Computed values

We ran r²SCAN+rVV10//rev-vdW-DF2 on the elementary step cyclo[C(CH(CH3)2)CH2CH2C(CH3)CHCH]* -> cyclo[C(CH(CH3)2)CHCH2C(CH3)CHCH]* + H* on the Ru(0001) surface (remark: not checked against measurements) and found that its ΔE_rxn (species adsorbed separately) is -0.93 eV.